DFT results

[HSE06] BaYSb (I4/mmm, no. 139): density of states within about 0.2 eV of the Fermi energy = 0.843 states/eV per atom
[TM] CaTiPt6 (P4/mmm): density of states within about 0.2 eV of the Fermi energy = 0.725 states/eV per atom
[HISS] PtB (I41/amd, no. 141): density of states within about 0.2 eV of the Fermi energy = 0.288 states/eV per atom
[WC] BaCrS2 (P4/nmm), +3% biaxial strain in the (001) plane: density of states within about 0.2 eV of the Fermi energy = 0.166 states/eV per atom, DOS spin polarization near E_F = 82.58 %, maximum local spin moment = 3.695 μB